Calculated properties

* rhombohedral Al₃Te₄ (R3̄m, no. 166): r²SCAN+rVV10 relaxation strain of the exfoliated layer 0.0 %, d_interlayer (bulk) 13.39 Å, distance of closest approach between atoms of different layers 4.19 Å
* orthorhombic silver tungstate (Pnnm, no. 58), silver vacancy (VAg), site 4e at 0 0 0.28, in equilibrium with the phases into which the crystal would decompose: r²SCAN with HSE06 band edges (remark: further charges may be stable) defect formation energy at the valence band maximum (q = 0) 1.18 eV, defect formation energy at the valence band maximum (q = -1) 1.66 eV